Relaxed structures from a DFT study of CO2 adsorbed on bare rutile SnO2(110)

They can include metastable forms and reference structures, such as a clean host or a free molecule. Learned potentials proposed many of the starting structures, and made any amorphous part.

A slab (CO98Sn48), relaxed in r2SCAN+rVV10 with the first 72 atoms held:
147
Lattice="11.7086 0 0 4.0184 10.9974 0 0 0 30" pbc="T T F"
O 7.163 0.916 5
O 9.784 2.749 5
O 12.405 4.582 5
O 3.318 6.415 5
O 5.939 8.248 5
O 8.56 10.081 5
Sn 5.852 0 6.164
Sn 8.473 1.833 6.164
Sn 11.095 3.666 6.164
Sn 13.716 5.498 6.164
Sn 4.628 7.331 6.164
Sn 7.25 9.164 6.164
O 9.682 0.104 6.285
O 4.644 1.728 6.286
O 12.303 1.937 6.285
O 7.265 3.561 6.286
O 3.216 3.77 6.285
O 9.886 5.394 6.286
O 5.837 5.603 6.285
O 12.507 7.226 6.286
O 8.458 7.436 6.285
O 3.42 9.059 6.286
O 11.079 9.269 6.285
O 6.041 10.892 6.286
Sn 11.706 0 6.57
Sn 2.619 1.833 6.57
Sn 5.24 3.666 6.57
Sn 7.861 5.498 6.57
Sn 10.482 7.331 6.57
Sn 13.104 9.164 6.57
O 7.163 0.916 7.616
O 9.784 2.749 7.616
O 12.405 4.582 7.616
O 3.318 6.415 7.616
O 5.939 8.248 7.616
O 8.56 10.08 7.616
O 11.706 0 8.556
O 2.619 1.833 8.556
O 5.24 3.666 8.556
O 7.861 5.499 8.556
O 10.482 7.332 8.556
O 13.103 9.165 8.556
Sn 7.163 0.916 9.634
Sn 9.784 2.749 9.634
Sn 12.405 4.582 9.634
Sn 3.317 6.415 9.634
Sn 5.939 8.248 9.634
Sn 8.56 10.081 9.634
O 9.226 0.756 9.745
O 5.099 1.077 9.744
O 11.848 2.589 9.745
O 7.72 2.91 9.744
O 2.76 4.421 9.745
O 10.341 4.743 9.744
O 5.381 6.254 9.745
O 12.962 6.576 9.744
O 8.002 8.087 9.745
O 3.875 8.409 9.744
O 10.623 9.92 9.745
O 6.496 10.242 9.744
Sn 1.308 0.916 9.898
Sn 3.929 2.749 9.898
Sn 6.551 4.582 9.898
Sn 9.172 6.415 9.898
Sn 11.793 8.248 9.898
Sn 14.414 10.081 9.898
O 11.706 0 11.166
O 2.619 1.833 11.166
O 5.24 3.666 11.166
O 7.861 5.498 11.166
O 10.482 7.331 11.166
O 13.104 9.164 11.166
O 7.16 0.921 11.716
O 9.781 2.753 11.718
O 12.4 4.586 11.716
O 3.32 6.426 11.719
O 5.935 8.254 11.726
O 8.548 10.082 11.719
Sn 5.849 0.001 12.977
Sn 8.47 1.836 12.985
Sn 11.092 3.669 12.985
Sn 13.715 5.502 12.977
Sn 4.632 7.338 13.002
Sn 7.242 9.164 13.006
O 9.639 0.164 13.131
O 4.681 1.674 13.146
O 12.261 1.997 13.131
O 7.302 3.506 13.146
O 3.175 3.829 13.128
O 9.924 5.34 13.146
O 5.797 5.66 13.138
O 12.544 7.172 13.146
O 8.417 7.493 13.139
O 11.039 9.327 13.127
Sn 11.702 0.006 13.246
Sn 2.617 1.839 13.247
Sn 5.237 3.669 13.25
O 3.456 9.009 13.155
Sn 13.099 9.167 13.246
O 6.076 10.841 13.155
Sn 7.859 5.502 13.251
Sn 10.479 7.336 13.251
O 7.166 0.911 14.327
O 9.785 2.746 14.329
O 12.408 4.577 14.327
O 3.315 6.403 14.32
O 8.577 10.077 14.32
O 5.94 8.241 14.358
O 11.677 0.037 15.264
O 2.603 1.869 15.263
O 5.229 3.677 15.268
O 7.859 5.502 15.269
O 10.475 7.346 15.269
O 13.08 9.186 15.263
Sn 7.164 0.919 16.31
Sn 9.776 2.76 16.311
Sn 12.401 4.579 16.31
Sn 3.313 6.409 16.297
Sn 8.565 10.082 16.3
Sn 5.931 8.263 16.372
O 6.545 10.215 16.5
O 9.191 0.821 16.627
O 5.138 1.026 16.583
O 11.798 2.641 16.628
O 7.752 2.859 16.589
O 2.713 4.476 16.618
O 10.377 4.694 16.589
O 5.329 6.312 16.607
O 12.996 6.52 16.582
O 7.966 8.157 16.609
O 3.884 8.35 16.55
O 10.588 9.982 16.616
Sn 1.313 0.917 16.696
Sn 3.928 2.75 16.72
Sn 6.542 4.592 16.716
Sn 9.165 6.427 16.718
Sn 11.792 8.249 16.721
Sn 14.406 10.082 16.692
O 2.621 1.816 17.881
O 5.241 3.662 17.886
O 7.858 5.501 17.883
O 10.487 7.325 17.887
O 13.118 9.157 17.881
O 4.073 10.912 17.871
O 5.825 8.516 18.744
C 4.96 8.862 19.465
O 4.154 9.13 20.235

A slab (CO98Sn48), relaxed in r2SCAN+rVV10 with the first 72 atoms held:
147
Lattice="11.7086 0 0 4.0184 10.9974 0 0 0 30" pbc="T T F"
O 7.163 0.916 5
O 9.784 2.749 5
O 12.405 4.582 5
O 3.318 6.415 5
O 5.939 8.248 5
O 8.56 10.081 5
Sn 5.852 0 6.164
Sn 8.473 1.833 6.164
Sn 11.095 3.666 6.164
Sn 13.716 5.498 6.164
Sn 4.628 7.331 6.164
Sn 7.25 9.164 6.164
O 9.682 0.104 6.285
O 4.644 1.728 6.286
O 12.303 1.937 6.285
O 7.265 3.561 6.286
O 3.216 3.77 6.285
O 9.886 5.394 6.286
O 5.837 5.603 6.285
O 12.507 7.226 6.286
O 8.458 7.436 6.285
O 3.42 9.059 6.286
O 11.079 9.269 6.285
O 6.041 10.892 6.286
Sn 11.706 0 6.57
Sn 2.619 1.833 6.57
Sn 5.24 3.666 6.57
Sn 7.861 5.498 6.57
Sn 10.482 7.331 6.57
Sn 13.104 9.164 6.57
O 7.163 0.916 7.616
O 9.784 2.749 7.616
O 12.405 4.582 7.616
O 3.318 6.415 7.616
O 5.939 8.248 7.616
O 8.56 10.08 7.616
O 11.706 0 8.556
O 2.619 1.833 8.556
O 5.24 3.666 8.556
O 7.861 5.499 8.556
O 10.482 7.332 8.556
O 13.103 9.165 8.556
Sn 7.163 0.916 9.634
Sn 9.784 2.749 9.634
Sn 12.405 4.582 9.634
Sn 3.317 6.415 9.634
Sn 5.939 8.248 9.634
Sn 8.56 10.081 9.634
O 9.226 0.756 9.745
O 5.099 1.077 9.744
O 11.848 2.589 9.745
O 7.72 2.91 9.744
O 2.76 4.421 9.745
O 10.341 4.743 9.744
O 5.381 6.254 9.745
O 12.962 6.576 9.744
O 8.002 8.087 9.745
O 3.875 8.409 9.744
O 10.623 9.92 9.745
O 6.496 10.242 9.744
Sn 1.308 0.916 9.898
Sn 3.929 2.749 9.898
Sn 6.551 4.582 9.898
Sn 9.172 6.415 9.898
Sn 11.793 8.248 9.898
Sn 14.414 10.081 9.898
O 11.706 0 11.166
O 2.619 1.833 11.166
O 5.24 3.666 11.166
O 7.861 5.498 11.166
O 10.482 7.331 11.166
O 13.104 9.164 11.166
O 7.164 0.912 11.716
O 9.795 2.749 11.719
O 12.407 4.577 11.726
O 3.314 6.405 11.719
O 5.942 8.245 11.716
O 8.562 10.078 11.718
Sn 8.475 1.833 12.977
Sn 11.101 3.667 13.006
Sn 13.711 5.493 13.002
Sn 4.628 7.329 12.977
Sn 7.251 9.162 12.985
Sn 9.872 10.995 12.985
O 9.643 0.159 13.145
O 4.686 1.67 13.132
O 7.304 3.504 13.129
O 9.926 5.338 13.14
O 5.799 5.659 13.145
O 12.546 7.171 13.139
O 8.419 7.491 13.145
O 3.459 9.002 13.129
O 11.041 9.325 13.145
O 6.082 10.834 13.132
Sn 2.623 1.828 13.246
O 12.267 1.99 13.154
Sn 5.243 3.664 13.245
O 3.178 3.822 13.154
Sn 13.106 9.162 13.25
Sn 4.018 10.993 13.247
Sn 7.864 5.495 13.25
Sn 10.484 7.329 13.251
O 7.159 0.921 14.327
O 9.767 2.754 14.32
O 3.32 6.427 14.32
O 5.935 8.254 14.327
O 8.558 10.084 14.329
O 12.403 4.59 14.359
O 2.646 1.798 15.264
O 5.262 3.647 15.262
O 7.867 5.487 15.269
O 10.483 7.33 15.27
O 13.113 9.155 15.268
O 4.03 10.964 15.263
Sn 7.16 0.915 16.31
Sn 9.777 2.749 16.3
Sn 3.321 6.423 16.297
Sn 5.941 8.253 16.31
Sn 8.566 10.072 16.311
Sn 12.412 4.568 16.372
O 11.798 2.616 16.503
O 9.186 0.808 16.585
O 5.133 1.014 16.626
O 7.754 2.849 16.614
O 2.749 4.482 16.55
O 10.377 4.675 16.609
O 5.346 6.312 16.583
O 13.013 6.519 16.606
O 7.965 8.138 16.59
O 3.92 8.355 16.616
O 10.59 9.973 16.59
O 6.544 10.191 16.627
Sn 1.303 0.917 16.696
Sn 3.936 2.75 16.692
Sn 6.55 4.583 16.721
Sn 9.178 6.405 16.718
Sn 11.8 8.24 16.716
Sn 14.415 10.082 16.72
O 11.704 0.017 17.882
O 2.561 1.919 17.871
O 5.225 3.674 17.881
O 7.855 5.505 17.887
O 10.484 7.33 17.883
O 13.102 9.169 17.886
O 12.521 4.32 18.746
C 1.669 3.966 19.471
O 2.469 3.69 20.246

A slab (CO98Sn48), relaxed in r2SCAN+rVV10 with the first 72 atoms held:
147
Lattice="11.7086 0 0 4.0184 10.9974 0 0 0 30" pbc="T T F"
O 7.163 0.916 5
O 9.784 2.749 5
O 12.405 4.582 5
O 3.318 6.415 5
O 5.939 8.248 5
O 8.56 10.081 5
Sn 5.852 0 6.164
Sn 8.473 1.833 6.164
Sn 11.095 3.666 6.164
Sn 13.716 5.498 6.164
Sn 4.628 7.331 6.164
Sn 7.25 9.164 6.164
O 9.682 0.104 6.285
O 4.644 1.728 6.286
O 12.303 1.937 6.285
O 7.265 3.561 6.286
O 3.216 3.77 6.285
O 9.886 5.394 6.286
O 5.837 5.603 6.285
O 12.507 7.226 6.286
O 8.458 7.436 6.285
O 3.42 9.059 6.286
O 11.079 9.269 6.285
O 6.041 10.892 6.286
Sn 11.706 0 6.57
Sn 2.619 1.833 6.57
Sn 5.24 3.666 6.57
Sn 7.861 5.498 6.57
Sn 10.482 7.331 6.57
Sn 13.104 9.164 6.57
O 7.163 0.916 7.616
O 9.784 2.749 7.616
O 12.405 4.582 7.616
O 3.318 6.415 7.616
O 5.939 8.248 7.616
O 8.56 10.08 7.616
O 11.706 0 8.556
O 2.619 1.833 8.556
O 5.24 3.666 8.556
O 7.861 5.499 8.556
O 10.482 7.332 8.556
O 13.103 9.165 8.556
Sn 7.163 0.916 9.634
Sn 9.784 2.749 9.634
Sn 12.405 4.582 9.634
Sn 3.317 6.415 9.634
Sn 5.939 8.248 9.634
Sn 8.56 10.081 9.634
O 9.226 0.756 9.745
O 5.099 1.077 9.744
O 11.848 2.589 9.745
O 7.72 2.91 9.744
O 2.76 4.421 9.745
O 10.341 4.743 9.744
O 5.381 6.254 9.745
O 12.962 6.576 9.744
O 8.002 8.087 9.745
O 3.875 8.409 9.744
O 10.623 9.92 9.745
O 6.496 10.242 9.744
Sn 1.308 0.916 9.898
Sn 3.929 2.749 9.898
Sn 6.551 4.582 9.898
Sn 9.172 6.415 9.898
Sn 11.793 8.248 9.898
Sn 14.414 10.081 9.898
O 11.706 0 11.166
O 2.619 1.833 11.166
O 5.24 3.666 11.166
O 7.861 5.498 11.166
O 10.482 7.331 11.166
O 13.104 9.164 11.166
O 7.16 0.92 11.718
O 9.78 2.753 11.716
O 12.408 4.593 11.719
O 3.313 6.42 11.726
O 5.927 8.249 11.719
O 8.558 10.086 11.716
Sn 5.849 0.003 12.985
Sn 8.471 1.836 12.985
Sn 11.094 3.668 12.977
Sn 13.719 5.505 13.006
Sn 4.621 7.329 13.002
Sn 7.247 9.166 12.977
O 9.641 0.164 13.131
O 4.681 1.673 13.146
O 12.262 1.995 13.128
O 7.303 3.507 13.146
O 3.176 3.828 13.139
O 9.923 5.339 13.146
O 5.797 5.66 13.139
O 8.416 7.494 13.128
O 11.037 9.328 13.131
O 6.079 10.839 13.146
Sn 11.705 0.005 13.246
Sn 7.859 5.502 13.25
O 12.543 7.176 13.155
Sn 10.478 7.335 13.246
O 3.455 9.008 13.155
Sn 13.099 9.17 13.246
Sn 2.616 1.837 13.25
Sn 5.237 3.669 13.251
O 7.164 0.914 14.329
O 9.787 2.744 14.327
O 12.403 4.564 14.32
O 5.951 8.246 14.32
O 8.564 10.076 14.327
O 3.323 6.411 14.359
O 11.694 0.029 15.263
O 2.608 1.844 15.269
O 5.238 3.668 15.269
O 7.854 5.512 15.268
O 10.454 7.358 15.263
O 13.078 9.204 15.264
Sn 7.155 0.926 16.311
Sn 9.781 2.748 16.31
Sn 12.401 4.576 16.3
Sn 5.946 8.248 16.298
Sn 8.564 10.082 16.31
Sn 3.305 6.428 16.373
O 12.97 6.52 16.501
O 3.926 8.379 16.545
O 9.177 0.81 16.627
O 5.132 1.025 16.59
O 11.801 2.642 16.615
O 7.757 2.861 16.589
O 2.707 4.479 16.61
O 10.375 4.687 16.583
O 5.344 6.322 16.608
O 7.967 8.149 16.617
O 10.591 9.984 16.628
O 6.537 10.19 16.583
Sn 1.308 0.916 16.721
Sn 3.921 2.759 16.718
Sn 6.544 4.593 16.716
Sn 9.171 6.416 16.72
Sn 11.79 8.243 16.695
Sn 14.416 10.087 16.692
O 2.622 1.825 17.887
O 5.239 3.667 17.883
O 7.864 5.495 17.886
O 10.498 7.323 17.881
O 13.164 9.079 17.87
O 4.018 10.98 17.881
O 3.105 6.613 18.746
C 3.015 7.52 19.492
O 14.688 8.342 20.29
